Calculated properties

Compound; Space group; Method; Bulk elastic modulus [GPa]
AlIn3Cu4O8; C2/m, #12; SevenNet-l3i5 (machine-learned potential); 131